DFT results

At the r²SCAN+U level, Al4Fe2O12Zn3 [#12] shows a B0 of 201 GPa. According to r²SCAN+U, F5SrV [#14] has a B0 of 65 GPa. According to r2SCAN, TiW [P21/m] has a B0 of 199 GPa. According to r2SCAN, Al7Cu2Sc3 [#166] has a B0 of 102 GPa. At the r2SCAN level, Pt2SnTm [#194] shows a B0 of 149 GPa. According to r²SCAN+rVV10, In2S5Zn2 [#160] has a B0 of 63 GPa. At the r²SCAN+U level, O9Sr3Ti2V [#12] shows a B0 of 182 GPa. At the r2SCAN level, HfFe4Ni15 [P4/mmm] shows a B0 of 208 GPa. According to r2SCAN, Ti3VS6 [P-31c] has a B0 of 76 GPa. According to r2SCAN, Ca3SiO4Br2 [P-1] has a B0 of 54 GPa. According to r2SCAN, B2CY [#55] has a B0 of 185 GPa. At the r²SCAN+rVV10 level, C11H7ClN4O [#2] shows a B0 of 15 GPa. According to r2SCAN, primitive tetragonal B4DyRh4 has a B0 of 245 GPa. At the r2SCAN level, CO3Ti3 [#11] shows a B0 of 167 GPa. At the r2SCAN level, AsFRuSr [#129] shows a B0 of 84 GPa. At the r2SCAN level, ClGdH2O2 [#11] shows a B0 of 55 GPa.